the reaction MoCp(CO)* → Mo(Cp)* + CO* on Mo(321)
functional: rev-vdW-DF2
remark: this method puts whole depositions too far uphill
reaction energy (each species adsorbed separately): 0.47 eV

reaction CH3C(CH2)CHC(CH3)CH2O* → dmpd* + O* on Ru(10-11), dmpd: 2,4-dimethylpentadienyl
functional: RPBE//rev-vdW-DF2
remark: not checked against measurements
reaction energy (each species adsorbed separately): -1.15 eV

non-crystalline SiO2 with 4.1 surface OH per nm², reaction O-H* + O-SiH2(NHtBu)* → (O)2SiH2* + tBuNH2 (later ligand exchange; following O-H* + SiH2(NHtBu)2 → O-SiH2(NHtBu)* + tBuNH2; the grafted Si is bonded to one O of the surface), A = 1.45 nm² per surface cell
functional: HSE06-D3(BJ)//r²SCAN+rVV10
remark: not checked against measurements; may be largely strain; one patch of a glass that a learned potential made
reaction energy (to the separated products): 0.90 eV
reaction energy (to the adsorbed products, before desorption): 0.11 eV
desorption energy of the gaseous product: 0.79 eV

CH3N(C)CH3* dissociation to CH3N(C)CH2* + H* at the (111) surface of rhodium
functional: r²SCAN+rVV10//rev-vdW-DF2
remark: not checked against measurements; the slab's lower magnetic state isn't used
reaction energy (each species adsorbed separately): 0.22 eV